According to HSE06, the La-Y pair (La_Hf–Y_Hf) in baddeleyite-type hafnium dioxide (charge -1, spin 1/2, about C1 symmetry, nucleus: La with 7 O at 2.24 to 2.44 Å, part of the defect, 2.3 Å from the atom with the most spin) (remark: this charge is never the stable one) has a net spin on the atom (in its Voronoi cell) of 0.033 electrons, a net s spin on the atom (in its PAW sphere) of 0.004 electrons, a net p spin on the atom (in its PAW sphere) of 0.021 electrons, a net d spin on the atom (in its PAW sphere) of 0.006 electrons and a net f spin on the atom (in its PAW sphere) of 0.004 electrons.